Computed values

We ran PET-MAD-S 1.6 (machine-learned potential) on HfZrCN (space group P3m1, #156) ((1,1) superlattice) and found that its elastic Debye temperature is 537.7 K.